Compound & Method & E − E$_{start}$ [eV] \\
\hline
Si: silicon with 1 B and 1 Sn added, and 3 Si removed, in charge state −1, structure bf854e & DFT (r2SCAN) & -0.36 \\